DFT results

Ru(0001)-(2×2) with 0.25 ML of O in hcp sites, Cl atom (in BCl2; bonded to B) of reacted BCl3 (split into BCl2 (on O and Ru) and Cl (on Ru)), 0.99 nm⁻² coverage
functional: r2SCAN+rVV10
remark: other products may be lower
Cl-B bond distance: 1.75 Å
perpendicular height above the outermost heavy atom of the adsorbate-free substrate: 3.5 Å

CH3-terminated amorphous SiO2 (4.1 Si-CH3 nm⁻²), Cl atom (in BCl2; bonded to B; one of 2 alike) of reacted BCl3 (split into CH3BCl2 (with CH3 from the slab, with no bond to the surface) and Cl (on Si)), 0.69 nm⁻² coverage
functional: r2SCAN+rVV10
remark: one small patch, and a learned potential made the glass; other products may be lower
Cl-B bond distance: 1.75 Å
perpendicular height above the outermost heavy atom of the adsorbate-free substrate: 2.3 Å

clean (0001)-oriented α-Al2O3 surface, Cl atom (in BCl2; bonded to B, and to Al of the surface; one of 2 alike) of reacted BCl3 (split into BCl2 (on Al and O) and Cl (on Al)), 0.73 nm⁻² coverage
functional: r2SCAN+rVV10
remark: other products may be lower
Cl-B bond distance: 1.97 Å
chlorine–aluminum bond distance to the surface: 2.44 Å
perpendicular height above the outermost heavy atom of the adsorbate-free substrate: 2.3 Å